With r2SCAN on r2SCAN+rVV10 geometries, we obtain for a Cl atom (in Cl5W; bonded to W; Cl-W 2.28 Å; one of 2 alike) of reacted WCl6 (split into Cl5W (on Hf and O) and Cl (on Hf)) on hydroxylated m-HfO₂(-111) with terminal and bridging OH coverages of 2.3 and 2.3 nm⁻² (coverage 0.76 per nm²) (remark: other products may be lower) a Bader charge of Cl (ground state) of -0.42 e and a range of the initial-state Cl 2p3/2 shifts over the like atoms (highest less lowest) of 0.35 eV.
Calculations on a Cl atom (bonded to Sn; one of 2 alike) of intact adsorbed SnCl4 on Ir(111), with a quarter layer of O in fcc hollows (2×2) (coverage 0.98 per nm²) with r2SCAN on r2SCAN+rVV10 geometries (remark: at best metastable, as a reacted form is lower) yield a Bader charge of Cl (ground state) of -0.51 e, a Bader charge of Cl (with the core hole, counting its charge) of 0.07 e, an adsorbate's gain of Bader electrons with the core hole (which overstates the charge transfer) of 0.72 and a range of the initial-state Cl 2p3/2 shifts over the like atoms (highest less lowest) of 0.15 eV.
Calculations on a Cl atom (bonded to B, and to Zn of the surface; one of 2 alike) of intact adsorbed BCl3 on hydroxylated wurtzite ZnO(0001), with 5.6 bridging OH per nm² (coverage 0.92 per nm²) with r2SCAN on r2SCAN+rVV10 geometries (remark: the slab has an unscreened polarization field; at best metastable, as a reacted form is lower; a bond of the surface opens) yield a Bader charge of Cl (ground state) of -0.69 e, a Bader charge of Cl (with the core hole, counting its charge) of 0.01 e, an adsorbate's gain of Bader electrons with the core hole (which overstates the charge transfer) of 0.20 and a range of the initial-state Cl 2p3/2 shifts over the like atoms (highest less lowest) of 0.27 eV.
Calculations on a Cl atom (in Cl2HO3Si; bonded to Si; one of 2 alike) of the adsorbed product of the step O-SiHCl2* + O3 → O-SiCl2(OOOH)* (earlier: SiHCl3 binds at O-H and loses Cl as HCl) on α-cristobalite SiO2(101) with 4.9 single silanols per nm² (coverage 0.61 per nm²) with r2SCAN on r2SCAN+rVV10 geometries (remark: the product may have lower forms) yield a Bader charge of Cl (ground state) of -0.73 e, a Bader charge of Cl (with the core hole, counting its charge) of 0.06 e, an adsorbate's gain of Bader electrons with the core hole (which overstates the charge transfer) of 0.09 and a range of the initial-state Cl 2p3/2 shifts over the like atoms (highest less lowest) of 0.18 eV.